Fe$_2$O$_{14}$P$_4$Sr in P$\bar{1}$, triclinic, +3% biaxial strain in the (001) plane by rSCAN (remark: not the ground state; doubtful) => electron band mass 6.95 m0
O$_6$Si$_2$Sn in C2, monoclinic by PBEsol => average volume per atom 14.1 Å³ per atom
CdNa in Pmmn, orthorhombic, +1.2% uniaxial strain along [100] by MACE-MPA-0 (machine-learned potential) (remark: doubtful: it relaxed to a cell whose proportions differ from the given one's by over 8%) => strain energy 0.047 meV atom⁻¹, σ (uniaxial, tension positive) 0.048 GPa
Al$_2$As$_4$BGa in Cm, monoclinic, +2.4% uniaxial strain along [100] by HSE06@PBE => computed bandgap energy 0.92 eV
B$_2$CoFe in Pmn2$_1$, orthorhombic, +3.6% shear strain between [001] and [100] by PBE => mean NN distance 1.945 angstrom, shortest Co–X distance (X in the first shell) 2.076 angstrom, maximum distance from Co to its first-shell neighbors 2.138 angstrom
NbS$_8$W$_3$ in Pmm2, orthorhombic by r²SCAN+rVV10 => E$_f$ -1.05 eV atom⁻¹
Cs2MnF6 in Fm-3m by PBEsol => highest spin magnetic moment among all atomic sites 2.690 Bohr magnetons
HfZr2S3Se3 in P3m1, -4.5% uniaxial strain along [11-20], other dimensions held by HSE06 => computed direct gap E$_g$,dir 1.573 eV
CoFe$_2$Pd in P$\bar{6}$m2, hexagonal by PET-OMat-S (machine-learned potential) => C44 28.00 GPa, polycrystalline Poisson's ratio ν (Hill average) 0.382, polycrystalline longitudinal sound velocity 4.372 km s⁻¹, polycrystalline transverse sound velocity 1.912 km s⁻¹, Debye temperature derived from elastic moduli 276.2 K
O$_7$Pb$_3$Zr$_2$ in I4/mmm, tetragonal, at 3 GPa by revPBE => m$_h$* (harmonic average over directions) 0.572 m0
wolframite-type MgO$_4$W, +1.6% biaxial strain in the (100) plane, other dimensions held by PBE0@PBE => computed direct gap E$_g$,dir 5.854 eV [observed: unstrained MgO4W (wolframite, P2/c): band gap = 4.06 eV (direct, optical absorption)]
MgZn4O5 in Imm2, -1.2% uniaxial strain along [010] by PBEsol => electron band mass 0.18 m0